First-principles data

Crystal  Case  Method  Remark  Initial-state O 1s core-level shift (CLS) from the mean O binding energy in the defect-free film [eV]  Initial-state O 1s core-level binding energy shift relative to the same atom in the defect-free structure [eV]
amorphous InGaZnO4 (cooled at 3 K/ps)  O atom (bonded to 1 In, 1 Ga and 2 Zn; 3.57 Å from the defect) at an O vacancy (charge 0; the missing O was bonded to 1 In, 1 Ga and 2 Zn; nearest metals Zn at 1.4 Å, Zn at 1.7 Å, In at 2.3 Å, Ga at 2.7 Å and Ga at 3.1 Å)  r2SCAN  not checked against measurements; a learned potential made the glass; includes a lasting rearrangement of the glass; with the core hole its sign may differ  0.41  0.03
amorphous oxide with a metal composition of In:Ga:Zn = 5:1:3  O atom (bonded to 4 In; 3.49 Å from the defect) at an O vacancy holding two H (charge 0; as two H on metals; the missing O was bonded to 2 In and 1 Zn; nearest metals In at 2.1 Å, In at 2.1 Å, Zn at 2.2 Å, In at 3.2 Å and Zn at 3.2 Å)  r2SCAN  not checked against measurements; a learned potential made the glass; with the core hole its sign may differ  -0.09  -0.49
amorphous oxide with a metal composition of In:Ga:Zn = 3:1:2  O atom (bonded to 3 In and 1 Zn; 2.88 Å from the defect) at an O vacancy holding two H (charge 0; as two H on metals; the missing O was bonded to 4 In; nearest metals In at 1.9 Å, In at 2.2 Å, In at 2.4 Å, In at 2.4 Å and Ga at 3.4 Å)  r2SCAN  not checked against measurements; a learned potential made the glass; with the core hole its sign may differ  -0.11  -0.13
non-crystalline In-Zn oxide of metal composition In:Zn = 1:1  O atom (bonded to 4 In; 3.37 Å from the defect) at interstitial H (charge -1; as H on metal; nearest metals Zn at 1.6 Å, In at 1.9 Å, Zn at 2.4 Å, Zn at 2.7 Å and In at 2.8 Å)  r2SCAN  not checked against measurements; a learned potential made the glass; usually not the lowest form at this charge; without the cell's charged background, about 0.2 eV higher per unit of positive charge; with the core hole its sign may differ  -0.34  -0.10
amorphous oxide with a metal composition of In:Ga:Zn = 1:3:6  O atom (bonded to 1 In, 1 Ga and 2 Zn; 3.50 Å from the defect) at an O vacancy (charge +2; the missing O was bonded to 2 In, 1 Ga and 1 Zn; nearest metals In at 2.0 Å, Zn at 2.2 Å, Ga at 2.3 Å, In at 2.7 Å and Zn at 3.3 Å)  r2SCAN  not checked against measurements; a learned potential made the glass; includes a lasting rearrangement of the glass; without the cell's charged background, about 0.2 eV higher per unit of positive charge; with the core hole its sign may differ  0.13  0.29
amorphous oxide with a metal composition of In:Ga:Zn = 1:3:2  O atom (bonded to 1 In and 2 Ga; 3.45 Å from the defect) at an O vacancy (charge +2; the missing O was bonded to 2 In, 1 Ga and 1 Zn; nearest metals Ga at 2.1 Å, In at 2.3 Å, Zn at 2.5 Å, In at 2.7 Å and Ga at 3.6 Å)  r2SCAN  not checked against measurements; a learned potential made the glass; includes a lasting rearrangement of the glass; without the cell's charged background, about 0.2 eV higher per unit of positive charge; with the core hole its sign may differ  -0.12  0.11
non-crystalline Ga-Zn oxide of metal composition Ga:Zn = 1:1  O atom (bonded to 2 Ga and 1 Zn; 3.00 Å from the defect) at an O vacancy holding one H (charge +1; as H on metal; the missing O was bonded to 2 Ga and 2 Zn; nearest metals Zn at 1.8 Å, Zn at 2.0 Å, Ga at 2.5 Å, Zn at 3.0 Å and Ga at 3.0 Å)  r2SCAN  not checked against measurements; a learned potential made the glass; without the cell's charged background, about 0.2 eV higher per unit of positive charge; with the core hole its sign may differ  -0.37  -0.08
amorphous oxide with a metal composition of In:Ga:Zn = 5:1:6  O atom (bonded to 1 In and 3 Zn; 2.75 Å from the defect) at interstitial H (charge -1; as H on metal; nearest metals Zn at 1.7 Å, Zn at 1.8 Å, In at 2.6 Å, In at 2.9 Å and Ga at 3.0 Å)  r2SCAN  not checked against measurements; a learned potential made the glass; usually not the lowest form at this charge; without the cell's charged background, about 0.2 eV higher per unit of positive charge; with the core hole its sign may differ  0.19  -0.17
non-crystalline In-Ga oxide of metal composition In:Ga = 3:1  O atom (bonded to 4 In; 2.82 Å from the defect) at interstitial H (charge +1; as a hydroxyl; nearest metals In at 2.7 Å, In at 2.8 Å, In at 2.8 Å, Ga at 3.0 Å and In at 3.2 Å)  r2SCAN  not checked against measurements; a learned potential made the glass; includes a lasting rearrangement of the glass; without the cell's charged background, about 0.2 eV higher per unit of positive charge; with the core hole its sign may differ  -0.17  -0.10
amorphous oxide with a metal composition of In:Ga:Zn = 1:1:2  O atom (bonded to 1 In and 3 Zn; 3.09 Å from the defect) at interstitial H (charge +1; as a hydroxyl; nearest metals Ga at 2.3 Å, Zn at 2.4 Å, Ga at 2.7 Å, Zn at 2.9 Å and Ga at 3.6 Å)  r2SCAN  not checked against measurements; a learned potential made the glass; without the cell's charged background, about 0.2 eV higher per unit of positive charge; with the core hole its sign may differ  0.00  -0.35
amorphous oxide with a metal composition of In:Ga:Zn = 3:1:1  O atom (bonded to 2 In and 1 Ga; 2.72 Å from the defect) at an O vacancy holding one H (charge -1; as H on metal; the missing O was bonded to 3 In and 1 Ga; nearest metals Ga at 1.4 Å, In at 2.0 Å, In at 2.5 Å, In at 3.6 Å and Ga at 3.9 Å)  r2SCAN  not checked against measurements; a learned potential made the glass; metals trap two of the electrons, and in HSE06 such forms are almost never as stable as charge +1; without the cell's charged background, about 0.2 eV higher per unit of positive charge; with the core hole its sign may differ  -0.15  -0.10
non-crystalline Ga-Zn oxide of metal composition Ga:Zn = 1:5  O atom (bonded to 4 Zn; 3.90 Å from the defect) at an O vacancy (charge 0; the missing O was bonded to 4 Zn; nearest metals Zn at 1.5 Å, Zn at 1.6 Å, Zn at 2.3 Å, Zn at 2.4 Å and Zn at 3.6 Å)  r2SCAN  not checked against measurements; a learned potential made the glass; with the core hole its sign may differ  0.35  0.01
amorphous oxide with a metal composition of In:Ga:Zn = 1:2:1  O atom (of a hydroxyl; neighbours Ga at 2.03 Å (which has 5 O), Ga at 2.05 Å (5 O), Zn at 2.22 Å (5 O); H at 0.981 Å; 0.98 Å from the defect) at interstitial H (charge +1; as a hydroxyl; nearest metals Ga at 2.4 Å, Ga at 2.4 Å, Zn at 2.4 Å, Ga at 2.7 Å and Zn at 2.9 Å)  r2SCAN  not checked against measurements; a learned potential made the glass; without the cell's charged background, about 0.2 eV higher per unit of positive charge; with the core hole its sign may differ  0.48  1.42
amorphous oxide with a metal composition of In:Ga:Zn = 2:3:1  O atom (bonded to 3 Ga and 1 Zn; 3.50 Å from the defect) at an O vacancy (charge 0; the missing O was bonded to 1 In and 2 Ga; nearest metals Ga at 1.5 Å, Ga at 1.5 Å, In at 2.3 Å, Ga at 2.7 Å and Ga at 3.5 Å)  r2SCAN  not checked against measurements; a learned potential made the glass; with the core hole its sign may differ  0.24  -0.15
amorphous oxide with a metal composition of In:Ga:Zn = 4:2:3  O atom (bonded to 2 Ga and 1 Zn; 3.84 Å from the defect) at an O vacancy holding two H (charge +2; as one H on metal and a hydroxyl; the missing O was bonded to 2 In and 2 Ga; nearest metals Ga at 1.8 Å, Ga at 2.2 Å, In at 2.4 Å, In at 2.5 Å and Zn at 3.5 Å)  r2SCAN  not checked against measurements; a learned potential made the glass; without the cell's charged background, about 0.2 eV higher per unit of positive charge; with the core hole its sign may differ  -0.06  0.06
non-crystalline Ga-Zn oxide of metal composition Ga:Zn = 1:2  O atom (bonded to 2 Ga and 1 Zn; 2.84 Å from the defect) at interstitial H (charge -1; as a hydroxyl; nearest metals Ga at 2.3 Å, Ga at 2.5 Å, Ga at 2.6 Å, Zn at 3.1 Å and Zn at 3.1 Å)  r2SCAN  not checked against measurements; a learned potential made the glass; metals trap two of the electrons, and in HSE06 such forms are almost never as stable as charge +1; without the cell's charged background, about 0.2 eV higher per unit of positive charge; with the core hole its sign may differ  0.21  -0.32
amorphous oxide with a metal composition of In:Ga:Zn = 2:1:1  O atom (bonded to 1 In, 1 Ga and 1 Zn; 3.17 Å from the defect) at an O vacancy (charge +2; the missing O was bonded to 2 In and 2 Zn; nearest metals Zn at 2.2 Å, Zn at 2.4 Å, In at 2.5 Å, In at 2.7 Å and Ga at 2.9 Å)  r2SCAN  not checked against measurements; a learned potential made the glass; includes a lasting rearrangement of the glass; without the cell's charged background, about 0.2 eV higher per unit of positive charge; with the core hole its sign may differ  0.37  0.25